r²SCAN gives a (0001)-oriented surface of Au-In-Ga compound Au2InGa2 (space group P6_3/mmc) (19.7 Å film) an electron work function of 4.16 eV.
EAM (force field) gives a (001)-oriented surface of W-Mo compound W2Mo (space group Fmmm) (13.5 Å film) a surface formation energy of 2.68 J/m^2.
DFT-LDA gives a freestanding sheet of lead tin oxide (PbSn3O4) (space group Pmm2) (1 layer) a ΔE_f of -1.25 eV/atom.
PET-OMAD-S (machine-learned potential) gives NbWGe2Si2 (space group Cm) a polycrystalline shear modulus in the Voigt-Reuss-Hill approximation of 129.0 GPa, an E_VRH of 309.8 GPa, an isotropic Poisson ratio (VRH) of 0.201, an aggregate compressional wave velocity V_P of 6.174 km/s, a v_t (polycrystal) of 3.777 km/s and a Θ_D (elastic) of 507.6 K.
SevenNet-0+D3(BJ) (machine-learned potential) predicts that bulk Janus 3R-MoSSe has an atomic volume of 18.5 Å3/atom.
revPBE+D3(BJ) gives a (100)-oriented surface of stishovite (SiO2) (space group P4_2/mnm) (16.9 Å film) a valence band maximum below the vacuum level of 8.38 eV. In the lab, SiO2 (amorphous) shows an ionisation energy of 9.4 eV.
EAM (force field) gives a (11-20)-oriented surface of Pd-Ni compound PdNi2 (space group P-3m1) (6.5 Å film) a surface formation energy of 1.78 J/m^2.
GGA-PBE gives the C14 Laves phase KAu2(10-10) surface (15.0 Å film) an average distance from each atom to its closest neighbor of 3.039 Å, a film thickness (nucleus to nucleus) of 14.20 Å and a closest atom–atom distance of 2.802 Å.